First-principles data

* LuVO3 perovskite, (100)-oriented surface, 8.3 Å thick: HSE06 theoretical E_gap 2.5 eV